Computed values

hydroxylated w-ZnO(0001) with 5.6 bridging OH nm⁻², bis(ethylcyclopentadienyl)ruthenium adsorbed, surface cell area 1.08 nm² by r²SCAN+rVV10 (remark: the polar slab has an unscreened field) => shortest distance from the molecule's H to the surface's Zn 2.54 Å, net Bader charge of the adsorbed molecule -0.03 e